formula  space group  system  method  remark  result
the reaction MoO(OH)Br2* + H* → MoOBr2* + H2O* on Si-terminated hexagonal MoSi2(10-11)  -  -  optB88-vdW//rev-vdW-DF2  the same calculation in rev-vdW-DF2 missed its lab check; only an estimate, as no saddle converged  activation barrier from the separately adsorbed reactants 1.27 eV
antipolar orthorhombic (Pbca) ZrO2 with Al on 12.5% of the cation sites, Si on 6.25% of the cation sites and compensating vacancies on 3.12% of the O sites  -  stress-free, one quasi-random Zr26Al4Si2O62 cell  r²SCAN+rVV10  -  effective coordination number of Al 5.5; mean bond length of Al 1.935 Å; effective coordination number of Zr 6.5; mean bond length of Zr 2.135 Å; effective coordination number of Si 4.2; mean bond length of Si 1.680 Å
elementary step Al(CH$_3$)$_3$* + CuCl* → Al(CH$_3$)$_3$Cl* + Cu* on Al-terminated θ-CuAl$_2$(001)  -  -  harmonic transition-state theory on RPBE//rev-vdW-DF2  -  log10 of the forward rate constant in s⁻¹ (200 °C, per site at unit coverages) 7.7; log10 of the forward rate constant in s⁻¹ (300 °C, per site at unit coverages) 8.5; log10 of the forward rate constant in s⁻¹ (400 °C, per site at unit coverages) 9.0
molybdenum boron carbide  Cmcm, no. 63  geometry optimized at the r²SCAN level, axis convention c < a < b  PBEsol  the lattice has imaginary phonons at 295 K in one or more functionals  ballistic conductance per area (across the (001) plane) 0.766 ×10¹⁵ S/m²; ballistic conductance per area (across the (100) plane) 0.786 ×10¹⁵ S/m²; ballistic conductance per area (across the (010) plane) 0.411 ×10¹⁵ S/m²; ballistic conductance per area (across the (110) plane) 0.778 ×10¹⁵ S/m²; ballistic conductance per area (across the (101) plane) 0.762 ×10¹⁵ S/m²; ballistic conductance per area (across the (011) plane) 0.759 ×10¹⁵ S/m²